Calculated properties

Ge2SeS2 in Cc, no. 9 by PBEsol => K0 8 GPa
Ca2Ni3Au in R-3m, no. 166 by HSE06 => K0 93 GPa